First-principles data

Compound	Space group	System	Method	Remark	Result
Ga6AlN2P5	Cm	-	DFT (r2SCAN)	-	reciprocal of the direction-averaged inverse hole effective mass 0.273 m0
Ge6SnSe8	R-3	+1.2% [1-100]/[0001] shear strain	r2SCAN+rVV10	doubtful	reciprocal of the direction-averaged inverse hole effective mass 0.920 m0
CdMnS2	Cm	-	DFT (PBEsol)	doubtful	reciprocal of the direction-averaged inverse hole effective mass 0.867 m0
Al5B2P2As5	R3m	(0001) biaxial strain, ε = +3%	DFT (PBEsol)	doubtful: the gap is so narrow that the bands may be inverted	reciprocal of the direction-averaged inverse hole effective mass 0.225 m0
LiVRhTl	F-43m	-	DFT (r2SCAN)	-	reciprocal of the direction-averaged inverse hole effective mass 0.372 m0; G_VRH 33.88 GPa; E_VRH 93.94 GPa; stiffness matrix element C11 168.4 GPa; stiffness matrix element C12 122.2 GPa
CdCN2	R-3m	-	hybrid DFT (HSE06)	doubtful	reciprocal of the direction-averaged inverse hole effective mass 0.691 m0
MgCd2F6	P-31m	-	mTASK	-	reciprocal of the direction-averaged inverse hole effective mass 1.969 m0
C12H10Cl2CdN2O4	P-1	-	r2SCAN+D3(BJ)	doubtful	reciprocal of the direction-averaged inverse hole effective mass 1.804 m0
AuTlBr4	C2/m	-	mTASK	doubtful	reciprocal of the direction-averaged inverse hole effective mass 1.478 m0
BaRhO6I	P312	-	DFT (r2SCAN)	doubtful: two programs disagree under PBEsol	reciprocal of the direction-averaged inverse hole effective mass 4.226 m0
SiSSe	P2_1/c	uniaxial strain ε = +2% along [001]	rev-vdW-DF2	doubtful: two programs disagree under rev-vdW-DF2	reciprocal of the direction-averaged inverse hole effective mass 1.684 m0
C6Al2Cl10N2S4	P-1	under 1 GPa pressure	r2SCAN+D3(BJ)	-	reciprocal of the direction-averaged inverse hole effective mass 3.033 m0
Rb2LaBiS4	P2/m	-	MS2	-	reciprocal of the direction-averaged inverse hole effective mass 0.714 m0
double perovskite Ba2YSbO6	Fm-3m	+6.75% [110]/[001] shear strain	DFT (r2SCAN)	doubtful	reciprocal of the direction-averaged inverse hole effective mass 1.461 m0
C2N2O6S2	C2/c	under 6 GPa pressure	rVV10	doubtful	reciprocal of the direction-averaged inverse hole effective mass 4.555 m0
BaTiPb2O6	P4mm	-	DFT (r2SCAN)	-	reciprocal of the direction-averaged inverse hole effective mass 1.653 m0